{"compound": "tetragonal SrIn5Ga", "space_group": "P4/mmm", "method": "r2SCAN", "occupation n_5s per In atom": 1.3, "occupied In 5s band centre relative to EF [eV]": -4.90, "occupation n_5p per In atom": 1.9, "occupied In 5p band centre relative to EF [eV]": -2.92, "occupation n_4s per Ga atom": 1.1, "occupied Ga 4s band centre relative to EF [eV]": -6.38}
{"compound": "tetragonal TaPd4Au4", "space_group": "I4/mmm", "method": "r2SCAN", "computed bandgap [eV]": 0.00}
{"compound": "monoclinic Ba2LaWO6", "space_group": "P21/c", "method": "r2SCAN+U", "enthalpy of formation [eV/atom]": -3.06}
{"compound": "Rb3Sn2(SO4)2Cl3", "space_group": "C2/m", "method": "r2SCAN shifted to the HSE06 gap", "static index of refraction (electronic only)": 1.73, "high-frequency dielectric constant ε∞": 3.00, "index of refraction at 589 nm": 1.77, "zero-frequency electronic birefringence Δn(0)": 0.046, "birefringence value (Δn) at λ = 589 nm": 0.059, "constringence": 25}
{"compound": "triclinic Tl2Mn2Br7", "space_group": "P-1", "method": "r2SCAN+U+rVV10", "atomic volume [A^3/atom]": 30.6}
{"compound": "orthorhombic CuAg5Zn2", "space_group": "Amm2", "method": "r2SCAN", "lightness in the CIE L*a*b* color space": 96, "a* coordinate in CIELAB color space": -3, "b*": 14, "C*": 14}
{"compound": "tetragonal NiCoCrO4", "space_group": "P4122", "method": "r2SCAN+U", "enthalpy of formation [eV/atom]": -1.64}
{"compound": "monoclinic MgPd4Cu", "space_group": "C2/m", "method": "r2SCAN", "C_abs/V of a small sphere in water (400–700 nm) [μm²/μm³]": 21, "C_abs/V of a small sphere in water (700–1350 nm) [μm²/μm³]": 5.3}